Computed values

Crystal	System	Functional	Remark	(0/-1) charge transition level above the VBM of Si0.5Ge0.5 [eV]
Si vacancy near the SiO2/Si0.5Ge0.5(001) interface (Si0.5Ge0.5 strained to Si)	0.6 Å deep in the a-SiO2 layer measured from interface 1, bonded to 1 Ge, 2 O and 1 Si	TASK	one site in one model; one charge is only metastable; its rebonding leaves an atom further out short of a bond; not converged with the cell's size; the same calculation in HSE06 missed its lab check	-0.18